Crystal & Space group & System & Method & Remark & Result \\
\hline
orthorhombic Ag1 Ca2 In1 & Pmma & (100) surface, 10.5-Å-thick slab & PBEsol & - & ⟨d$_{NN}$⟩ 3.125 angstrom; vertical distance between the film's topmost and bottommost nuclei 8.354 angstrom; minimum atomic pair distance r$_{min}$ 2.988 angstrom \\
BaAl2Ge2 & I4/mmm & (100) surface, 4.3 Å film & PBEsol & - & ⟨d$_{NN}$⟩ 2.692 angstrom; vertical distance between the film's topmost and bottommost nuclei 2.205 angstrom; minimum atomic pair distance r$_{min}$ 2.539 angstrom \\
monoclinic ordered InAs$_{0.25}$Sb$_{0.75}$ & C2/m & (010) surface, 10.4-Å-thick slab & r2SCAN & - & ⟨d$_{NN}$⟩ 2.845 angstrom; vertical distance between the film's topmost and bottommost nuclei 9.006 angstrom; minimum atomic pair distance r$_{min}$ 2.696 angstrom \\
monoclinic Hf2 S3 Se3 V1 & Cm & sheet, thickness of 2 layers & rVV10 & - & ⟨d$_{NN}$⟩ 2.528 angstrom; distance between the outermost atomic planes 9.262 angstrom; average interlayer spacing 5.992 angstrom \\
hexagonal Fe6 Ge6 Zr1 & P6/mmm & (10$\bar{1}$1) surface, 3.8-Å-thick slab & PBEsol & not the ground state & ⟨d$_{NN}$⟩ 2.371 angstrom; vertical distance between the film's topmost and bottommost nuclei 4.473 angstrom; minimum atomic pair distance r$_{min}$ 2.309 angstrom \\
monoclinic S2 Sn1 Te2 Zr1 & Pm & sheet, 1-layer slab & r2SCAN+D3(BJ) & - & ⟨d$_{NN}$⟩ 2.666 angstrom; distance between the outermost atomic planes 3.272 angstrom; unit-cell parameter a 3.798 angstrom; unit cell dimension b 6.859 angstrom \\
AlB2-type TaB2 & P6/mmm & (11-20) surface, 4.6 Å film & r2SCAN & - & ⟨d$_{NN}$⟩ 1.980 angstrom; vertical distance between the film's topmost and bottommost nuclei 3.092 angstrom; minimum atomic pair distance r$_{min}$ 1.758 angstrom \\
trigonal Al6 Ni3 Pt1 & P3m1 & (11$\bar{2}$0) surface, 4.1-Å-thick slab & r2SCAN & - & ⟨d$_{NN}$⟩ 2.427 angstrom; vertical distance between the film's topmost and bottommost nuclei 2.190 angstrom; minimum atomic pair distance r$_{min}$ 2.376 angstrom \\
BaMgS2 & Pmmn & (010) surface, 12.5 Å film & HSE06 & - & ⟨d$_{NN}$⟩ 2.639 angstrom; vertical distance between the film's topmost and bottommost nuclei 10.54 angstrom; minimum atomic pair distance r$_{min}$ 2.445 angstrom \\
tetragonal Cu4 Mg1 P2 & P4$_{2}$/mnm & (001) surface, 7.4-Å-thick slab & r2SCAN & - & ⟨d$_{NN}$⟩ 2.301 angstrom; vertical distance between the film's topmost and bottommost nuclei 5.928 angstrom; minimum atomic pair distance r$_{min}$ 2.225 angstrom \\
monoclinic Ba3 Cu1 In1 & C2/m & (010) surface, 8.6-Å-thick slab & r2SCAN & - & ⟨d$_{NN}$⟩ 3.083 angstrom; vertical distance between the film's topmost and bottommost nuclei 7.730 angstrom; minimum atomic pair distance r$_{min}$ 2.422 angstrom \\
tetragonal CaMoO$_{4}$ (calcium molybdenum oxide) & I4$_{1}$/amd & (110) surface, 5.2-Å-thick slab & HSE06 & - & ⟨d$_{NN}$⟩ 1.842 angstrom; vertical distance between the film's topmost and bottommost nuclei 4.642 angstrom; minimum atomic pair distance r$_{min}$ 1.740 angstrom \\
hexagonal RuB (ruthenium monoboride) & P6$_{3}$/mmc & (10$\bar{1}$0) surface, 12.3-Å-thick slab & r2SCAN & - & ⟨d$_{NN}$⟩ 2.130 angstrom; vertical distance between the film's topmost and bottommost nuclei 11.04 angstrom; minimum atomic pair distance r$_{min}$ 2.079 angstrom \\
tetragonal Ru5 Ta1 Ti4 & P4/mmm & (110) surface, 4.3-Å-thick slab & r2SCAN & - & ⟨d$_{NN}$⟩ 2.512 angstrom; vertical distance between the film's topmost and bottommost nuclei 2.168 angstrom; minimum atomic pair distance r$_{min}$ 2.488 angstrom \\
monoclinic Hf1 S2 Se2 Ta1 & Cm & sheet, thickness of 2 layers & r2SCAN+D3(BJ) & - & ⟨d$_{NN}$⟩ 2.531 angstrom; distance between the outermost atomic planes 9.387 angstrom; average interlayer spacing 6.097 angstrom \\
tetragonal Al1 Cu1 Pt2 & I4/mmm & (100) surface, 8.0-Å-thick slab & r2SCAN & - & ⟨d$_{NN}$⟩ 2.592 angstrom; vertical distance between the film's topmost and bottommost nuclei 6.109 angstrom; minimum atomic pair distance r$_{min}$ 2.560 angstrom \\
tetragonal Mn3 Nb2 Ti1 & P4/mmm & (110) surface, 6.4-Å-thick slab & PBEsol & - & ⟨d$_{NN}$⟩ 2.547 angstrom; vertical distance between the film's topmost and bottommost nuclei 4.408 angstrom; minimum atomic pair distance r$_{min}$ 2.494 angstrom \\
tetragonal Np1 O1 S1 & P4/nmm & (100) surface, 7.5-Å-thick slab & PBEsol & - & ⟨d$_{NN}$⟩ 2.348 angstrom; vertical distance between the film's topmost and bottommost nuclei 5.850 angstrom; minimum atomic pair distance r$_{min}$ 2.102 angstrom \\
tetragonal Co2 Ni1 Rh1 & P4mm & (110) surface, 7.2-Å-thick slab & r2SCAN & - & ⟨d$_{NN}$⟩ 2.425 angstrom; vertical distance between the film's topmost and bottommost nuclei 5.620 angstrom; minimum atomic pair distance r$_{min}$ 2.379 angstrom \\
BaMgAg & I4/mmm & (100) surface, 4.7 Å film & r2SCAN & - & ⟨d$_{NN}$⟩ 2.975 angstrom; vertical distance between the film's topmost and bottommost nuclei 3.377 angstrom; minimum atomic pair distance r$_{min}$ 2.711 angstrom \\
hexagonal Cd3 S1 Se2 & P6$_{3}$mc & (10$\bar{1}$0) surface, 11.0-Å-thick slab & HSE06 & - & ⟨d$_{NN}$⟩ 2.559 angstrom; vertical distance between the film's topmost and bottommost nuclei 9.255 angstrom; minimum atomic pair distance r$_{min}$ 2.414 angstrom \\
Ca2Pd4InSn & P-3m1 & (10-10) surface, 11.8 Å film & r2SCAN & - & ⟨d$_{NN}$⟩ 2.746 angstrom; vertical distance between the film's topmost and bottommost nuclei 10.17 angstrom; minimum atomic pair distance r$_{min}$ 2.638 angstrom \\
rhombohedral O2 Zr3 & R$\bar{3}$c & (10$\bar{1}$1) surface, 6.9-Å-thick slab & r2SCAN & - & ⟨d$_{NN}$⟩ 2.165 angstrom; vertical distance between the film's topmost and bottommost nuclei 5.796 angstrom; minimum atomic pair distance r$_{min}$ 2.087 angstrom \\
hexagonal Cs1 I3 Ni1 & P6$_{3}$/mmc & (10$\bar{1}$0) surface, 6.8-Å-thick slab & HSE06 & not the ground state & ⟨d$_{NN}$⟩ 2.986 angstrom; vertical distance between the film's topmost and bottommost nuclei 4.262 angstrom; minimum atomic pair distance r$_{min}$ 2.733 angstrom \\